Calculated properties

We ran GGA-PBEsol on the surface step with line direction [0001] on the (10-10) plane of elemental ruthenium (P63/mmc, No. 194) (monolayer-high step on the unreconstructed (4-1-30) vicinal surface, 9.4 Å wide terraces with closely spaced top two planes, PBEsol minimum-energy edge termination with 7-fold coordinated Ru as its least coordinated atom) and found that its lowering of the step energy by relaxation (per period) is 67 meV, its number of missing neighbours per period (within 3.15 Å, beyond the terraces') is 3, its step period is 4.24 Å and its step height is 2.33 Å.
We ran GGA-PBEsol on the surface step with line direction [011] on the (100) plane of titanium(III) nitride (Fm-3m, No. 225) (unreconstructed monolayer-high step on vicinal (9 -1 1) with 13.4 Å wide terraces, second most favorable edge termination in PBEsol at the midpoint of the chemical potential range, 3-fold Ti as its least coordinated atom, N-deficient by 0.5 atoms per step repeat compared with bulk plus terraces) and found that its lowering of the step energy by relaxation (per period) is 259 meV, its number of missing neighbours per period (within 2.53 Å, beyond the terraces') is 2, its step period is 2.98 Å and its step height is 2.11 Å.
We ran GGA-PBEsol on the surface step with line direction [1-10] on the (110) plane of wolfram (Im-3m, No. 229) (obtained from the unreconstructed stepped (9 9 -2) surface with single-layer steps and 14.2 Å terraces) and found that its lowering of the step energy by relaxation (per period) is 487 meV, its number of missing neighbours per period (within 3.28 Å, beyond the terraces') is 4, its step period is 4.46 Å and its step height is 2.23 Å.
When the type-B ledge (close-packed, with a triangular microfacet as its riser) on the (111)-oriented surface of iridium (Fm-3m, No. 225) (obtained from the unreconstructed stepped (553) surface with single-layer steps and 10.2 Å terraces) is calculated with GGA-PBEsol, the lowering of the step energy by relaxation (per period) is 198 meV, the number of missing neighbours per period (within 3.25 Å, beyond the terraces') is 2, the step period is 2.71 Å and the step height is 2.21 Å.
When the open step along [11-2] on the (111) surface of Cu (Fm-3m) (unreconstructed, one layer high, from the vicinal (465) surface with terraces 12.6 Å wide) is calculated with GGA-PBEsol, the lowering of the step energy by relaxation (per period) is 91 meV, the number of missing neighbours per period (within 3.03 Å, beyond the terraces') is 4, the step period is 4.37 Å and the step height is 2.06 Å.
When the surface step with line direction [001] on the (110) plane of ruthenium monoaluminide (Pm-3m, No. 221) (unreconstructed monolayer-high step on vicinal (430) with 14.7 Å wide terraces, second most favorable edge termination in PBEsol at the midpoint of the chemical potential range, 8-fold Ru as its least coordinated atom, Al-deficient by 0.5 atoms per step repeat compared with bulk plus terraces) is calculated with GGA-PBEsol, the lowering of the step energy by relaxation (per period) is 191 meV, the number of missing neighbours per period (within 3.09 Å, beyond the terraces') is 2, the step period is 2.98 Å and the step height is 2.11 Å.
We ran GGA-PBEsol on the type-B ledge (close-packed, with a triangular microfacet as its riser) on the (111)-oriented surface of cobalt disilicide (CaF2-type, no reconstruction, vicinal (110) with 4.3 Å wide terraces ending in a complete Si-Co-Si trilayer, step one trilayer high, 2nd-lowest-energy edge (PBEsol, mid-range μ), minimum edge CN = 3 on Si, +1 Si per period vs. bulk plus terraces) and found that its lowering of the step energy by relaxation (per period) is 105 meV, its number of missing neighbours per period (within 2.76 Å, beyond the terraces') is 5.33, its step period is 3.76 Å and its step height is 3.07 Å.
When the step along [0-11] (that of faces tilted towards (100)) on the (211) surface of Mo (Im-3m) (unreconstructed, one layer high, from the vicinal (411) surface with terraces 4.5 Å wide) is calculated with GGA-PBEsol, the lowering of the step energy by relaxation (per period) is 57 meV, the number of missing neighbours per period (within 3.25 Å, beyond the terraces') is 0.67, the step period is 4.42 Å and the step height is 1.28 Å.
When the surface step with line direction [1-11] on the (110) plane of tungsten silicide (C11b structure, unreconstructed, one layer high, from the vicinal (3 2 -1) surface with terraces 9.8 Å wide, lowest-energy edge termination in PBEsol at midway chemical potentials, whose least coordinated atom is Si with 5 neighbours, stoichiometric) is calculated with GGA-PBEsol, the lowering of the step energy by relaxation (per period) is 100 meV, the number of missing neighbours per period (within 3.13 Å, beyond the terraces') is 4, the step period is 4.52 Å and the step height is 2.27 Å.
When the densely packed, square-faceted A step on the (111) facet of platinum (Fm-3m, No. 225) (obtained from the unreconstructed stepped (557) surface with single-layer steps and 13.6 Å terraces) is calculated with GGA-PBEsol, the lowering of the step energy by relaxation (per period) is 232 meV, the number of missing neighbours per period (within 3.32 Å, beyond the terraces') is 2, the step period is 2.77 Å and the step height is 2.26 Å.
When the open step along [11-2] on the (111) surface of Rh (Fm-3m) (unreconstructed, one layer high, from the vicinal (132) surface with terraces 5.3 Å wide) is calculated with GGA-PBEsol, the lowering of the step energy by relaxation (per period) is 136 meV, the number of missing neighbours per period (within 3.20 Å, beyond the terraces') is 4, the step period is 4.62 Å and the step height is 2.18 Å.
When the surface step with line direction [001] on the (110) plane of nickel monoaluminide (Pm-3m, No. 221) (unreconstructed monolayer-high step on vicinal (320) with 10.1 Å wide terraces, second most favorable edge termination in PBEsol at the midpoint of the chemical potential range, 8-fold Ni as its least coordinated atom, Al-deficient by 0.5 atoms per step repeat compared with bulk plus terraces) is calculated with GGA-PBEsol, the lowering of the step energy by relaxation (per period) is 45 meV, the number of missing neighbours per period (within 2.98 Å, beyond the terraces') is 2, the step period is 2.86 Å and the step height is 2.02 Å.
We ran GGA-PBEsol on the step along [3-31] on the (110) surface of MoSi2 (C11b structure, unreconstructed, one layer high, from the vicinal (5 4 -3) surface with terraces 10.2 Å wide) and found that its lowering of the step energy by relaxation (per period) is 256 meV, its number of missing neighbours per period (within 3.13 Å, beyond the terraces') is 6, its step period is 7.82 Å and its step height is 2.26 Å.
We ran GGA-PBEsol on the surface step with line direction [011] on the (100) plane of aluminium (Fm-3m, No. 225) (obtained from the unreconstructed stepped (11 -1 1) surface with single-layer steps and 15.6 Å terraces) and found that its lowering of the step energy by relaxation (per period) is 31 meV, its number of missing neighbours per period (within 3.41 Å, beyond the terraces') is 1, its step period is 2.84 Å and its step height is 2.01 Å.
We ran GGA-PBEsol on the surface step with line direction [1-10] on the (110) plane of elemental tantalum (Im-3m, No. 229) (obtained from the unreconstructed stepped (9 9 -2) surface with single-layer steps and 14.8 Å terraces) and found that its lowering of the step energy by relaxation (per period) is 392 meV, its number of missing neighbours per period (within 3.41 Å, beyond the terraces') is 4, its step period is 4.64 Å and its step height is 2.32 Å.
When the type-B ledge (close-packed, with a triangular microfacet as its riser) on the (111)-oriented surface of scandium trialuminide (L12 structure, unreconstructed, one layer high, from the vicinal (332) surface with terraces 13.3 Å wide, lowest-energy edge termination in PBEsol at midway chemical potentials, whose least coordinated atom is Al with 7 neighbours, with 0.33 fewer Sc atoms per period than the crystal and its terraces would have) is calculated with GGA-PBEsol, the lowering of the step energy by relaxation (per period) is 136 meV, the number of missing neighbours per period (within 3.46 Å, beyond the terraces') is 4, the step period is 5.76 Å and the step height is 2.35 Å.